Na3TeF in Pm-3m, +0.5% biaxial strain in the (001) plane
functional: PET-MAD-S 1.6+D3(BJ) (machine-learned potential)
V/N: 19.5 Å³ per atom